First-principles data

We ran HSE on Nb on Hf's site next to interstitial F in monoclinic HfO2 (P21/c) (charge +1, spin 1/2, about C1 symmetry, nucleus: Hf with 7 O at 2.06 to 2.22 Å, 2.18 Å from the atom with the most spin) and found that its integrated spin magnetization in the atom's Voronoi volume is -0.015 electrons, its integrated s spin density inside the atomic PAW sphere is -0.001 electrons, its local p-channel spin population (PAW-sphere projection) is -0.001 electrons and its N_d↑ − N_d↓ in the atom's PAW sphere is -0.014 electrons.